First-principles data

PBEsol predicts that a slab model of the (101) surface of EuRu₂As₂ (~8 Å thick) has a lattice constant a of 4.154 Å, a lattice constant b of 11.18 Å, a mean distance to the nearest neighbour of 2.525 Å and a height between the outermost atoms of 6.771 Å.
OFR2 predicts that Ca₂Pt₃Sn (R-3m, #166) has a density of states within about 0.4 eV of the Fermi level of 0.440 states/eV per atom.
HSE12 gives AgHg₂BSe₄ (I-4, #82) a computed band gap of 0.91 eV.
PET-OMat-S (machine-learned potential) predicts that PbSnBeSe₃ (P2₁/m, #11) has a formation energy of -0.51 eV per atom.
MACE-MPA-0 (machine-learned potential) gives an Ir(Mg) center in MgC₂ (P4₂/mnm, #136) (1 out of 16) a substitution energy of 2.64 eV.
PET-MAD-S 1.6 (machine-learned potential) gives Ca₃Zn (Pnma, #62) a formation energy of -0.13 eV per atom.
r²SCAN predicts that a (10-11)-oriented surface of Nb₁₀Ge₇ (P-31m, #162) (8.4 Å thick film) has a density of states within about 0.2 eV of the Fermi level of 0.501 states/eV per atom.
r2SCAN+rVV10 predicts that a neutral Mn-on-Zn antisite in ZnMnSiO5 (P-1) (32-atom cell) (remark: not the ground state) has a net spin moment of the cell of 17 μB and a largest spin moment on one atom of 4.172 μB.
HSE06 predicts that a V(Ge)⁰ center in SnGeSi (P-3m1, #164) (relative to the pure elements, supercell of 24 atoms) (remark: doubtful: it includes the strain energy of another functional's geometry) has a formation energy of 0.20 eV.
r2SCAN+rVV10 gives a B(Al) center in β-Al₂TiO₅ (1 out of 12) a substitution energy of 3.30 eV.
PBEsol gives LiCNS (Pnma, #62) a volume of 14.6 Å³ per atom.
LDA gives a Co(Mo) center in A15 Mo₃Si (Pm-3n, #223) (1 out of 24) (remark: doubtful: it includes the strain energy of another functional's geometry) a substitution energy of 1.24 eV.
revM06 gives Hg3ZrS2Cl6 (P21/c) a computed widest gap near the Fermi level of 5.795 eV and a computed gap between filled and empty levels of 5.795 eV.
r²SCAN gives a (101)-oriented surface of Hf₂Ni₂Sn (P4₂/mnm, #136) (9.7 Å thick film) a density of states within about 0.2 eV of the Fermi level of 0.581 states/eV per atom.
HSE03 predicts that Ag substituting for Pt in LaPt4Au8 (I4/mmm) (25% Ag) has a density of states within about 0.4 eV of the Fermi level of 0.273 states/eV per atom.
PET-OMat-S (machine-learned potential) predicts that a Cᵢ⁰ center in Ca₂Pd₃Au (R-3m, #166) (relative to the pure elements, supercell of 24 atoms) has a formation energy of 2.13 eV.
PBEsol predicts that Sr₇Ca₃ (P-1, #2) has a density of states within about 0.2 eV of the Fermi level of 1.181 states/eV per atom, a shear modulus (Hill average) of 6.29 GPa, a Young's modulus (Hill average) of 16.36 GPa, a Poisson's ratio (Hill average) of 0.300, a longitudinal speed of sound in a polycrystal of 2.958 km/s and a transverse speed of sound in a polycrystal of 1.580 km/s.
r²SCAN predicts that a V(I)⁰ center (next to 3 In, 1 Rb and 2 Tl) in RbTlIn₂I₄ (P2/m, #10) (relative to the pure elements, supercell of 32 atoms) has a formation energy of 2.94 eV.
r2SCAN+SOC predicts that a (110)-oriented surface of IrRhGe₄ (I4₁/amd, #141) (4.2 Å thick film) has a computed band gap of 0.00 eV.
r²SCAN predicts that Rb₂Na₃Br₅ (C2/m, #12) has a hole mass (harmonic mean over directions) of 1.399 m_e.
r2SCAN+rVV10 gives a Mg(Ge) center in GeBi₂Te₄ (R-3m, #166) (1 out of 4) a lattice constant a of 4.340 Å, a lattice constant c of 41.97 Å, a mean distance from the doped site to its 6 nearest neighbours of 2.981 Å and a change in volume per atom of -0.011 %.
PBEsol gives a Bi(Pb) center in Ti₆Pb₂O (P-3m1, #164) (1 out of 6) a density of states within about 0.4 eV of the Fermi level of 1.039 states/eV per atom.
r2SCAN+SOC predicts that PtAu₃ (Pmmm, #47) has a volume of 16.8 Å³ per atom.
MS-B86bl gives a Ga(Zn) center (site 2 of 2) in TaPt₄Zn₃ (P4/mmm, #123) (with 16.7% gallium) a density of states within about 0.4 eV of the Fermi level of 0.343 states/eV per atom.